DFT results

1. V0.75Ti0.25O2 (space group C2/m), random alloy: r²SCAN+U mixing energy 4.8 meV atom⁻¹, interaction parameter Ω 0.077 eV per shared site, net spin moment m_s 0.25 μB per atom, theoretical density 3.93 g/cm³, V/V_Vegard − 1 0.4 %
2. hexagonal PuRu3B2 (space group P6/mmm, No. 191), (11-20)-oriented surface, terminated by half a plane of Ru, with PuRuB2 beneath: r2SCAN meta-GGA E_surf 2.18 J/m2
3. ilmenite-type zinc metagermanate (space group R-3, No. 148), Er_Zn, at the defect's most favorable μ limit: r²SCAN with HSE06 band edges ΔH_f (E_F = E_VBM + E_g/2) 0.04 eV
4. monoclinic HfAs2O7 (hafnium pyroarsenate) (space group P2_1/c, No. 14), Cl_O, 4e position (0.4, 0.22, 0.91), grown under conditions most conducive to this defect: r²SCAN with HSE06 band edges ΔH_f (E_F = E_VBM + E_g/2) 1.75 eV